Calculated properties

crystal  space group  functional  theoretical energy band gap [eV]  measured
wurtzite AlN  P63mc  GW (G0W0 from LDA)  6.05  band gap = 6.2 eV (adamantine, 300 K)